Simulation summary

CaF6Ir (Fm-3m) | r2SCAN | mean Bader charge (Ca) 1.73 e | mean Bader charge (Ir) 2.24 e | mean Bader charge (F) -0.66 e
Y6Mg23Au (Fm-3m) | r2SCAN | mean Bader charge (Y) 1.40 e | mean Bader charge (Mg) -0.26 e | mean Bader charge (Au) -2.55 e
In2MgRh4Sc (P4/mmm) | r2SCAN | mean Bader charge (Sc) 1.60 e | mean Bader charge (Mg) 1.60 e | mean Bader charge (Rh) -1.04 e | mean Bader charge (In) 0.48 e
Ni2S3 (R-3) | r2SCAN | mean Bader charge (Ni) 0.76 e | mean Bader charge (S) -0.51 e
Na2TlCeSe4 (P2/m) | r2SCAN+rVV10 | mean Bader charge (Na) 0.85 e | mean Bader charge (Tl) 0.78 e | mean Bader charge (Ce) 1.85 e | mean Bader charge (Se) -1.09 e
LaO5Ti2 (Pmmn) | r2SCAN+U | mean Bader charge (La) 2.20 e | mean Bader charge (Ti) 2.16 e | mean Bader charge (O) -1.30 e
Al16Ru7Ti6 (Fm-3m) | r2SCAN | mean Bader charge (Ti) 1.21 e | mean Bader charge (Ru) -4.56 e | mean Bader charge (Al) 1.54 e
Sc2Ni12P7 (P-6) | r2SCAN | mean Bader charge (Sc) 1.62 e | mean Bader charge (Ni) 0.10 e | mean Bader charge (P) -0.64 e
La3RhSb (Pnma) | r2SCAN+rVV10 | mean Bader charge (La) 1.21 e | mean Bader charge (Rh) -1.92 e | mean Bader charge (Sb) -1.72 e
C28H20N4O10 (P-1) | r2SCAN+rVV10 | mean Bader charge (C) 0.29 e | mean Bader charge (H) 0.16 e | mean Bader charge (O) -0.92 e | mean Bader charge (N) -0.52 e
Ba4La2O12RuSb (C2/m) | r2SCAN | mean Bader charge (Ba) 1.58 e | mean Bader charge (La) 2.09 e | mean Bader charge (Ru) 2.14 e | mean Bader charge (Sb) 3.03 e | mean Bader charge (O) -1.31 e
zinc-blende SZn (F-43m) | r2SCAN | mean Bader charge (Zn) 0.96 e | mean Bader charge (S) -0.96 e